Calculated properties

r²SCAN gives a neutral Hg vacancy in AgHgF6 [P-1] (32-atom cell) an average nearest-neighbor outward relaxation at the defect site of 0.247 angstrom and a largest host-atom relaxation distance of 0.666 angstrom.

HSE06 gives the (110) facet of niobium(III) nitride [I4₁md] (5.1 Å film) an ionization potential of 3.03 eV.

r2SCAN+D3(BJ) predicts that Cu₂PS₄ [I4̄2m] has an E_form of -0.38 eV/atom.

HSE06 predicts that Co-site Pd (Pd_Co) in CoIr₇ [Fm3̄m] (1 in 4) has a substitution energy of 1.54 eV.

TM gives Si substituting for As in Ca5As3 [P63/mcm] (8.33% Si) a N(E) within ~0.4 eV of E_F of 0.254 states/eV per atom.

PBEsol predicts that the (100) facet of Ag₂ThBa₂Se₅ [C2/m] (6.3 Å film) has an E_surf of 0.53 J m⁻².

HSE06 gives PbTa₈ [I4/mmm] (remark: doubtful: the cell's symmetry or starting geometry may have kept it from a lower structure) a N(E) within ~0.4 eV of E_F of 0.726 states/eV per atom.

HSE06 predicts that a neutral Cu vacancy (site 2 of 2) in Ba2Cu3O5 [Cmmm] (50-atom cell) has a N(E) within ~0.4 eV of E_F of 0.184 states/eV per atom.